Simulation summary

Compound & Symmetry & Functional & Remark & Result \\
\hline
TiNb6N7 & R-3m & GGA-PBE & doubtful: it includes the strain energy of another functional's geometry & formation energy per atom -1.30 eV atom⁻¹ \\
FeTa2VO8 & Imm2, No. 44 & PBE+U & - & largest on-site spin moment 4.300 Bohr magnetons \\